First-principles data

amorphous silicon oxycarbide with 9% C and no H (modelled as Si42C10O64), reaction Si-C + HBr → Si-Br + H-C of one molecule with one Si-C bond, at one 1.89 Å bond picked as typical, with the attacked Si bonded to 2 O and 2 C, and the leaving C to 4 Si at angles of 82°, 112° and 120° to the bond, with the molecule beside it, before it reacts; r2SCAN+rVV10 (remark: the glass is a bond-switching model); distance from the attacked Si to the leaving C: 1.89 Å; distance from the attacked Si to the molecule's Br: 5.99 Å; distance from the molecule's Br to the transferred H: 1.43 Å; distance from the leaving C to the transferred H: 4.75 Å